Task: estimate the optB88-vdW//r2SCAN+rVV10 result for the reaction Mo(CO)6 → Mo(CO)5* + CO at a full inhibitor layer of butyltrihydroxysilane (bound by Si(nBu)(OH)3 + H* → SiC4H11O2* + H2O; 2.8 per nm²) on amorphous SiO<sub>2</sub> with 4.1×10¹⁴ OH/cm² (1.45 nm² supercell) (remark: not checked against measurements; from a constrained structure, not a true saddle; one patch of a glass that a learned potential made; the slab has a lower form).
Answer: TS energy relative to separated reactants 0.95 eV, barrier height measured from the adsorbed state 1.86 eV and ΔE<sub>TS</sub>, inhibited minus uninhibited surface, each at its best site 0.81 eV

Task: estimate the r2SCAN+rVV10 result for the reaction Ru(EtCp)(NC4H4) → C11H12NRu* + H* (by C-H scission; Ru(EtCp)(NC4H4) = (ethylcyclopentadienyl)(pyrrolyl)ruthenium) at a full inhibitor layer of (dimethylamino)trimethylsilane (bound by SiMe3(NMe2) → SiC5H14N* + ½ H2; 1.9 per nm²) on bare Ru(0001) (1.57 nm² cell) (remark: not checked against measurements; the inhibitors move aside, over an unknown barrier; the top may be a constrained point on the way into the layer).
Answer: TS energy relative to separated reactants 0.03 eV and ΔE<sub>TS</sub>, inhibited minus uninhibited surface, each at its best site 3.48 eV

Task: estimate the HSE06-D3(BJ)//r2SCAN+rVV10 result for the reaction N-H* + Mo(NtBu)2(NMe2)2 → N-Mo(NtBu)2(NMe2)* + HNMe2 (Mo(NtBu)2(NMe2)2 = bis(tert-butylimido)bis(dimethylamido)molybdenum) at a full inhibitor layer of acetylacetone (enol) (bound by Hacac + NH2* → C5H7O2* + NH3; 3.4 per nm²) on a-Si<sub>3</sub>N<sub>4</sub> slab terminated by NH<sub>2</sub> (4.3 nm⁻²) and NH (4.3 nm⁻²) (1.16 nm² supercell) (remark: not checked against measurements; from a constrained structure, not a true saddle; its edge-sharing tetrahedra may be unusually reactive; one patch of a glass that a learned potential made; the slab has a lower form).
Answer: TS energy relative to separated reactants 6.74 eV and ΔE<sub>TS</sub>, inhibited minus uninhibited surface, each at its best site 7.24 eV

Q: What does r2SCAN+rVV10 give for the reaction HfCl4 → HfCl3* + Cl* at a full inhibitor layer of trimethoxy(phenyl)silane (bound by SiPh(OMe)3 → SiC9H13O3* + ½ H2; 1.3 per nm²) on W(110) (clean surface) (1.48 nm² supercell) (remark: not checked against measurements)?
A: The TS energy relative to separated reactants is -1.23 eV, the barrier height measured from the adsorbed state is 0.41 eV, the ΔE<sub>TS</sub>, inhibited minus uninhibited surface, each at its best site is 1.79 eV and the energy of the adsorbed products relative to the separated reactants is -2.55 eV.

Task: estimate the r2SCAN+rVV10 result for the reaction [C4H9S]* + Hf(NMe2)4 → NMe2* + [C4H9S]Hf(NMe2)3 (Hf(NMe2)4 = tetrakis(dimethylamido)hafnium) at a full inhibitor layer of butanethiol (bound by BuSH → C4H9S* + ½ H2; 5.6 per nm²), less one molecule per cell, on Cu(110) (clean surface) (1.08 nm² supercell) (remark: not checked against measurements; a higher saddle may lie on the way; a surface atom is drawn up, over an unknown barrier; an inhibitor lifts off the surface, over an unknown barrier; from a constrained structure, not a true saddle; the true top may be higher).
Answer: TS energy relative to separated reactants 1.70 eV and barrier height measured from the adsorbed state 2.50 eV

Task: estimate the optB88-vdW//r2SCAN+rVV10 result for the reaction [C5H7O2]* + HfCp2Cl2 → Cl* + [C5H7O2]Hf(C5H5)2Cl* (HfCp2Cl2 = dichlorobis(cyclopentadienyl)hafnium) at a full inhibitor layer of acetylacetone (enol) (bound by Hacac + OH* → C5H7O2* + H2O; 3.3 per nm²), less one molecule per cell, on amorphous HfO<sub>2</sub> with 6.7×10¹⁴ OH/cm² (1.19 nm² supercell) (remark: not checked against measurements; one patch of a glass that a learned potential made).
Answer: TS energy relative to separated reactants 0.28 eV, barrier height measured from the adsorbed state 1.12 eV and energy of the adsorbed products relative to the separated reactants -0.19 eV

Q: What does rev-vdW-DF2//r2SCAN+rVV10 give for the reaction Hf(NMe2)4 → Hf(NMe2)3* + NMe2* (Hf(NMe2)4 = tetrakis(dimethylamido)hafnium) at a full inhibitor layer of 3-hexyne (bound by hexyne + H* → C6H11*; 2.8 per nm²), less one molecule per cell, on OH-covered Cu<sub>2</sub>O(100) (5.6 bridging OH per nm²), a model for native Cu oxide (1.43 nm² supercell) (remark: not checked against measurements; an unconfirmed saddle)?
A: The TS energy relative to separated reactants is 0.46 eV and the barrier height measured from the adsorbed state is 1.17 eV.

Task: estimate the rev-vdW-DF2//r2SCAN+rVV10 result for the reaction [C2H5O]* + Ru(EtCp)2 → EtCp* + [C2H5O]Ru(EtCp) (Ru(EtCp)2 = bis(ethylcyclopentadienyl)ruthenium) at a full inhibitor layer of ethanol (bound by EtOH + OH* → C2H5O* + H2O; 4.1 per nm²), less one molecule per cell, on amorphous TiO<sub>2</sub> with 4.1×10¹⁴ OH/cm² (1.46 nm² supercell) (remark: not checked against measurements; from a constrained structure, not a true saddle; one patch of a glass that a learned potential made; the constraint may raise the top; the products lie above the transition state).
Answer: TS energy relative to separated reactants 1.97 eV